Calculated properties

| Crystal | Space group | System | Theory | Remark | Result |
|---|---|---|---|---|---|
| AlB2P3 | P6_3mc, hexagonal | Ge-on-B substitution (site 2 of 2), 1 in 16 | PBEsol | - | N(E) within ~0.4 eV of E_F 0.149 states/eV per atom |
| AuSnSb2 | Cmmm | (100) surface, 5.9 Å film | r2SCAN | doubtful | N(E) within ~0.2 eV of E_F 0.458 states/eV per atom |
| IrNaK2H6 | Fm-3m, cubic | (1 1 0) surface, 11.3 Å film | r2SCAN+SOC | - | surface energy γ 0.5 J/m2 |
| La6GeTe3S2 | C2/m, monoclinic | - | r2SCAN | - | cell volume per atom 31 Å3/atom |